Computed values

Q: What does AM05 give for an Au<sub>Sc</sub> center (site 1 of 2) in scandium(III) sulfide (Sc<sub>2</sub>S<sub>3</sub>) (#70) (1 in every 16 substituted) (remark: doubtful: it includes the strain energy of another functional's geometry)?
A: The substitution energy is 5.96 eV.

Q: What does SevenNet-0+D3(BJ) (machine-learned potential) give for a Sn<sub>Bi</sub> center in Cs<sub>2</sub>LiBi (#63) (1 in every 8 substituted)?
A: The substitution energy is 0.85 eV.

Task: estimate the r2SCAN+rVV10+SOC result for Zr substituting for Bi in YTl2BiS4 (P2/m) (1 in 4).
Answer: substitution energy -3.72 eV

Q: What does WC give for a Cu<sub>Zn</sub> center in SrPt<sub>2</sub>ZnIn (#119) (1 in every 5 substituted) (remark: doubtful: it includes the strain energy of another functional's geometry)?
A: The substitution energy is 0.65 eV.

Task: estimate the r2SCAN+rVV10 result for Li substituting for Mg (next to 12 Mg) in Mg3Sc2Ru (P4/mmm) (1 in 27).
Answer: substitution energy -0.02 eV

Q: What does HSE06 give for an As<sub>Ge</sub> center in GaGe<sub>2</sub>Bi (#122) (1 in every 16 substituted)?
A: The substitution energy is -0.01 eV.

Q: What does r2SCAN+SOC give for a Zr<sub>V</sub> center in V<sub>4</sub>Cr<sub>3</sub>Ir (#123) (1 in every 16 substituted) (remark: doubtful: it includes the strain energy of another functional's geometry)?
A: The substitution energy is 1.35 eV.

Q: What does r2SCAN+SOC give for Ag substituting for Pd in Ca2PtPdSn4 (Amm2) (1 in 4) (remark: doubtful: it includes the strain energy of another functional's geometry)?
A: The substitution energy is 1.41 eV.

Q: What does BEEF-vdW give for a Pb<sub>Pd</sub> center (site 3 of 3) in HfPd<sub>3</sub>Te<sub>7</sub>Se (#156) (1 in every 9 substituted) (remark: doubtful: it includes the strain energy of another functional's geometry)?
A: The substitution energy is 0.75 eV.

Q: What does MS-PBEl give for an Ag<sub>Pd</sub> center (13-fold site) in Pd<sub>3</sub>Ge (#140) (1 in every 24 substituted) (remark: doubtful: it includes the strain energy of another functional's geometry)?
A: The substitution energy is 0.73 eV.

Task: estimate the r²SCAN result for an I<sub>Te</sub> center (next to 1 Hg, 1 Mg and 2 Zn) in Mg<sub>2</sub>HgZnTe<sub>4</sub> (#6) (1 in every 16 substituted).
Answer: substitution energy 0.73 eV

Task: estimate the r²SCAN result for a Sc<sub>Ta</sub> center (site 1 of 2) in 4Hb-tantalum diselenide (#194) (1 in every 16 substituted) (remark: doubtful: it includes the strain energy of another functional's geometry).
Answer: substitution energy -2.26 eV